Relaxed structures from a DFT study of the ligand transfer F* + AlCl(CH3)2 → Cl* + AlF(CH3)2, which hands Cl to a top Zn atom (originally bonded to 5 F; already with 1 Cl in place of as many F) on ZnF2(110)

They can include metastable forms and reference structures, such as a clean host or a free molecule. Learned potentials proposed many of the starting structures, and made any amorphous part.

A slab (ClF95Zn48), relaxed in r2SCAN+rVV10 with the first 40 atoms held:
144
Lattice="13.2354 0 0 6.6177 12.4841 0 0 0 25" pbc="T T F"
F 0.038 0 6
F 6.654 0 6
F 6.655 3.121 6
F 13.273 3.121 6
F 6.655 6.242 6
F 13.272 6.242 6
F 6.656 9.364 6
F 13.272 9.363 6
F 4.474 1.561 6.997
F 11.092 1.561 6.997
F 4.474 4.682 6.997
F 11.091 4.682 6.997
F 4.474 7.803 6.997
F 11.091 7.803 6.997
F 11.091 10.924 6.997
F 17.709 10.924 6.997
Zn 6.56 1.561 7.133
Zn 13.178 1.561 7.133
Zn 6.56 4.682 7.133
Zn 13.178 4.682 7.133
Zn 6.56 7.803 7.133
Zn 13.178 7.803 7.133
Zn 6.56 10.924 7.133
Zn 13.178 10.924 7.133
F 2.024 1.561 7.246
F 8.642 1.561 7.245
F 8.642 4.682 7.246
F 15.259 4.682 7.246
F 8.642 7.803 7.246
F 15.259 7.803 7.245
F 8.642 10.924 7.246
F 15.259 10.924 7.246
Zn 3.267 0 7.311
Zn 9.885 0 7.311
Zn 3.267 3.121 7.311
Zn 9.884 3.121 7.311
Zn 9.884 6.242 7.311
Zn 16.502 6.242 7.311
Zn 9.884 9.363 7.311
Zn 16.502 9.363 7.311
F 13.056 0.005 8.555
F 6.456 3.123 8.56
F 13.089 3.124 8.557
F 6.447 6.242 8.559
F 13.091 6.242 8.558
F 6.456 9.362 8.56
F 13.088 9.36 8.557
F 13.055 12.479 8.555
F 3.43 0.014 9.26
F 3.404 3.129 9.268
F 10.046 3.14 9.262
F 3.411 6.242 9.269
F 10.039 6.242 9.279
F 10.047 9.345 9.262
F 16.64 9.355 9.268
F 16.666 12.47 9.26
F 1.329 1.549 10.409
F 7.928 1.542 10.39
F 7.946 4.695 10.424
F 7.946 7.789 10.425
F 7.928 10.941 10.39
F 14.564 10.936 10.408
Zn 9.922 1.551 10.523
Zn 13.252 3.113 10.544
F 14.566 4.696 10.46
F 14.566 7.788 10.46
Zn 13.252 9.371 10.544
Zn 9.922 10.933 10.523
Zn 6.606 0 10.553
Zn 13.224 -0.001 10.553
Zn 3.314 1.572 10.565
Zn 6.643 3.125 10.56
Zn 3.324 4.686 10.563
Zn 9.94 4.693 10.606
Zn 6.629 6.242 10.561
Zn 13.243 6.242 10.558
Zn 9.94 7.791 10.605
Zn 16.559 7.798 10.564
Zn 6.643 9.359 10.56
Zn 16.549 10.912 10.564
F 5.301 1.578 10.699
F 11.914 1.568 10.691
F 5.308 4.68 10.695
F 11.94 4.682 10.681
F 5.308 7.804 10.695
F 11.94 7.801 10.681
F 11.914 10.917 10.691
F 18.536 10.906 10.698
F 3.21 0.009 11.843
F 9.703 3.073 11.802
F 9.704 9.411 11.802
F 16.445 12.475 11.843
F 3.207 3.135 11.865
F 9.838 6.242 11.905
F 16.47 6.242 11.871
F 16.442 9.349 11.865
F 13.509 3.063 12.532
F 13.509 9.421 12.531
F 6.779 0.018 12.554
F 6.827 3.148 12.567
F 6.788 6.241 12.577
F 13.44 6.242 12.628
F 6.827 9.335 12.567
F 6.781 12.465 12.554
F 11.274 4.484 13.416
F 11.274 8 13.417
Zn 9.913 9.393 13.75
Zn 3.386 0.023 13.793
F 11.217 1.549 13.834
Zn 3.319 3.145 13.819
Zn 9.915 3.091 13.75
Zn 3.395 6.241 13.821
Zn 16.551 9.338 13.819
F 11.217 10.936 13.837
Zn 16.623 12.46 13.793
F 4.606 1.602 13.867
Zn 13.254 4.614 13.902
F 4.592 4.666 13.931
Zn 10.295 6.242 13.883
F 4.591 7.818 13.931
Zn 13.253 7.869 13.9
F 17.84 10.881 13.865
Zn 13.296 1.529 13.975
Zn 6.683 1.578 13.985
Zn 6.772 4.7 13.999
Zn 6.77 7.785 14
Zn 6.681 10.906 13.984
Zn 13.296 10.956 13.974
F 8.766 1.517 14.121
F 2.156 1.563 14.15
F 15.391 10.921 14.15
F 8.765 10.967 14.121
F 8.909 4.735 14.203
F 15.33 4.731 14.155
F 8.909 7.749 14.203
F 15.33 7.753 14.155
F 6.551 0.018 15.119
F 6.676 3.141 15.12
F 13.205 3.106 15.096
F 6.596 6.242 15.134
F 6.675 9.344 15.121
F 13.207 9.378 15.095
F 19.784 12.466 15.118
Cl 12.301 6.241 15.437

A slab (Cl2F94Zn48), relaxed in r2SCAN+rVV10 with the first 40 atoms held:
144
Lattice="13.2354 0 0 6.6177 12.4841 0 0 0 25" pbc="T T F"
F 0.038 0 6
F 6.654 0 6
F 6.655 3.121 6
F 13.273 3.121 6
F 6.655 6.242 6
F 13.272 6.242 6
F 6.656 9.364 6
F 13.272 9.363 6
F 4.474 1.561 6.997
F 11.092 1.561 6.997
F 4.474 4.682 6.997
F 11.091 4.682 6.997
F 4.474 7.803 6.997
F 11.091 7.803 6.997
F 11.091 10.924 6.997
F 17.709 10.924 6.997
Zn 6.56 1.561 7.133
Zn 13.178 1.561 7.133
Zn 6.56 4.682 7.133
Zn 13.178 4.682 7.133
Zn 6.56 7.803 7.133
Zn 13.178 7.803 7.133
Zn 6.56 10.924 7.133
Zn 13.178 10.924 7.133
F 2.024 1.561 7.246
F 8.642 1.561 7.245
F 8.642 4.682 7.246
F 15.259 4.682 7.246
F 8.642 7.803 7.246
F 15.259 7.803 7.245
F 8.642 10.924 7.246
F 15.259 10.924 7.246
Zn 3.267 0 7.311
Zn 9.885 0 7.311
Zn 3.267 3.121 7.311
Zn 9.884 3.121 7.311
Zn 9.884 6.242 7.311
Zn 16.502 6.242 7.311
Zn 9.884 9.363 7.311
Zn 16.502 9.363 7.311
F 6.503 0.017 8.539
F 6.486 3.121 8.533
F 6.477 6.229 8.533
F 6.491 9.361 8.543
F 13.107 0.022 8.558
F 13.091 3.124 8.558
F 13.105 6.229 8.564
F 13.12 9.35 8.556
F 3.326 0.006 9.262
F 9.931 0.042 9.267
F 3.335 3.11 9.269
F 9.919 3.146 9.299
F 3.336 6.241 9.269
F 9.92 6.263 9.315
F 9.927 9.302 9.291
F 16.564 9.347 9.263
F 1.283 1.577 10.549
Zn 6.548 3.104 10.495
Zn 3.27 4.679 10.546
F 14.532 4.667 10.506
Zn 6.571 6.259 10.492
F 5.259 7.81 10.548
F 7.893 7.805 10.543
F 14.534 7.779 10.525
Zn 6.593 9.384 10.531
Zn 9.907 10.911 10.523
F 11.91 10.924 10.509
F 14.55 10.92 10.495
Zn 16.525 10.913 10.527
F 18.504 10.937 10.51
F 7.906 10.955 10.532
Zn 13.205 12.459 10.522
Zn 13.182 0.013 10.565
Zn 3.27 1.561 10.561
F 5.264 1.551 10.566
F 7.892 1.562 10.583
Zn 9.888 1.582 10.609
F 11.874 1.592 10.625
Zn 13.186 3.132 10.555
F 5.251 4.671 10.557
F 7.845 4.66 10.61
Zn 9.878 4.711 10.617
Zn 13.188 6.234 10.57
F 11.885 7.771 10.64
Zn 16.512 7.795 10.571
Zn 13.185 9.348 10.559
F 11.88 4.68 10.654
Zn 9.887 7.793 10.846
F 16.633 12.433 11.828
F 3.313 0.037 11.851
F 3.301 3.137 11.884
F 9.799 3.124 11.944
F 3.302 6.214 11.884
F 16.543 9.344 11.872
F 10.031 9.523 11.89
F 9.766 6.123 11.985
F 6.411 3.08 12.545
F 6.343 6.242 12.502
F 13.367 9.39 12.54
F 6.431 9.453 12.515
F 13.149 12.421 12.522
F 13.164 0.031 12.579
F 13.234 3.149 12.586
F 13.398 6.149 12.594
F 8.594 8.005 13.225
F 11.238 7.778 13.412
F 8.663 1.254 13.669
Zn 6.657 4.697 13.721
Zn 3.349 0.011 13.8
Zn 6.683 1.505 13.829
Zn 3.358 3.101 13.828
Zn 3.364 6.219 13.827
Zn 6.726 7.829 13.808
Zn 16.571 9.289 13.826
Zn 16.689 12.365 13.783
Zn 9.624 2.984 13.921
Zn 13.167 7.822 13.925
Zn 13.195 1.518 13.999
F 2.12 1.553 14.024
Zn 13.308 4.632 13.977
F 15.348 7.757 14.033
Zn 9.995 9.369 13.961
Zn 6.679 10.879 14.024
Zn 13.278 10.939 14.013
F 15.36 10.872 14.022
F 8.703 10.98 13.957
F 4.635 1.632 14.111
F 11.069 1.563 14.123
F 15.422 4.654 14.089
F 4.629 7.705 14.108
F 17.823 10.804 14.102
F 11.205 11.007 14.05
F 4.692 4.657 14.184
Zn 9.713 6.563 14.178
F 10.287 4.712 14.317
F 7.72 3.319 14.646
F 7.615 6.1 14.657
F 6.681 0.086 15.112
F 13.222 3.074 15.112
F 6.701 9.247 15.087
F 13.225 9.367 15.101
F 19.813 12.447 15.143
Cl 12.964 6.188 15.559
Cl 9.808 8.144 15.898
